We ran r²SCAN+rVV10 on Sb2TeI (space group R-3m) and found that its density is 5.87 g/cm³, its formation energy with respect to competing phases is 17 meV per atom, its cohesive energy is 2.57 eV atom⁻¹ and its density of states at the Fermi level is 0.01 per eV per atom.
We ran r2SCAN meta-GGA on Ti2Al4C5 (space group R-3m) and found that its density is 3.64 g/cm³, its formation energy with respect to competing phases is 74 meV per atom, its cohesive energy is 6.04 eV atom⁻¹ and its density of states at the Fermi level is 0.18 per eV per atom.
We ran r2SCAN meta-GGA on orthorhombic ZnSiN2 and found that its density is 4.91 g/cm³, its formation energy with respect to competing phases is -206 meV per atom and its cohesive energy is 4.90 eV atom⁻¹.
We ran r2SCAN meta-GGA on spinel Ni2CoO4 (space group Fd-3m) and found that its density is 5.95 g/cm³, its formation energy with respect to competing phases is -27 meV per atom, its cohesive energy is 4.86 eV atom⁻¹ and its density of states at the Fermi level is 0.27 per eV per atom.
We ran r²SCAN+U on Sc4GeTe4 (space group C2/m) and found that its density is 5.21 g/cm³, its formation energy with respect to competing phases is 4 meV per atom and its density of states at the Fermi level is 0.07 per eV per atom.
We ran r2SCAN meta-GGA on Li5MoO5 (space group C2/m) and found that its density is 3.42 g/cm³, its formation energy with respect to competing phases is 45 meV per atom and its cohesive energy is 4.67 eV atom⁻¹.
When Ni2PdSi (space group Cmcm) is calculated with r2SCAN meta-GGA, the density is 8.67 g/cm³, the formation energy with respect to competing phases is 44 meV per atom, the cohesive energy is 4.97 eV atom⁻¹ and the density of states at the Fermi level is 0.51 per eV per atom.
We ran r2SCAN meta-GGA on Ti3GeC2 (space group P63/mmc) and found that its density is 5.42 g/cm³, its formation energy with respect to competing phases is -9 meV per atom, its cohesive energy is 6.48 eV atom⁻¹ and its density of states at the Fermi level is 0.33 per eV per atom. In the lab, Ti3GeC2 (P63/mmc) shows a density of 5.55 g/cm³ (theoretical density from lattice parameters).
When Ca2ZnSi (space group P21/m) is calculated with r2SCAN meta-GGA, the density is 2.93 g/cm³, the formation energy with respect to competing phases is 26 meV per atom, the cohesive energy is 3.04 eV atom⁻¹ and the density of states at the Fermi level is 0.12 per eV per atom.
When In2W3O12 (space group Pbcn) is calculated with r2SCAN meta-GGA, the density is 5.07 g/cm³, the formation energy with respect to competing phases is 9 meV per atom and the cohesive energy is 5.86 eV atom⁻¹.
When Ti2VC3 (space group P-3m1) is calculated with r2SCAN meta-GGA, the density is 5.22 g/cm³, the formation energy with respect to competing phases is 15 meV per atom, the cohesive energy is 6.99 eV atom⁻¹ and the density of states at the Fermi level is 0.35 per eV per atom.
We ran r²SCAN+U on Mg3WO6 (space group R-3) and found that its density is 5.37 g/cm³ and its formation energy with respect to competing phases is 34 meV per atom.
When Mn4H7 (space group P-43m) is calculated with r²SCAN+rVV10, the density is 5.13 g/cm³, the formation energy with respect to competing phases is -14 meV per atom, the cohesive energy is 2.83 eV atom⁻¹ and the density of states at the Fermi level is 0.18 per eV per atom.
We ran r2SCAN meta-GGA on NaP2 (space group C2/m) and found that its density is 2.21 g/cm³, its formation energy with respect to competing phases is 15 meV per atom and its cohesive energy is 3.02 eV atom⁻¹.
When BaBiZnF7 (space group P21/c) is calculated with r²SCAN+rVV10, the density is 6.31 g/cm³, the formation energy with respect to competing phases is 36 meV per atom and the cohesive energy is 4.39 eV atom⁻¹.
We ran r²SCAN+rVV10 on Ga5As3S3 (space group Pmm2) and found that its density is 4.50 g/cm³, its formation energy with respect to competing phases is 23 meV per atom and its cohesive energy is 3.64 eV atom⁻¹.